| Formula | Symmetry | Functional | Remark | Highest phonon wavenumber at q = 0 (without LO–TO splitting) [cm⁻¹] |
|---|---|---|---|---|
| GaInS₂ | R3m, no. 160 | vdW-DF | without LO-TO splitting | 303 |
| CdHgSTe | R3m | GGA-PBEsol | without LO-TO splitting | 258 |
| ZnBe₃S₂Se₂ | R3m, no. 160 | GGA-PBEsol | without LO-TO splitting | 612 |
| CoCu2 | P-3m1 | MEAM (force field) | without LO-TO splitting | 217 |
| InCuSSe | P3m1, no. 156 | PET-MAD-S 1.6 (machine-learned potential) | without LO-TO splitting | 271 |
| AlSc₄N₅ | I4/m, no. 87 | PET-OMAD-S (machine-learned potential) | without LO-TO splitting | 603 |
| Nb₂TaCN₂ | Imm2, no. 44 | PET-OMat-S (machine-learned potential) | without LO-TO splitting | 712 |
| WTiC | P3m1, no. 156 | PET-MAD-S 1.6 (machine-learned potential) | without LO-TO splitting | 671 |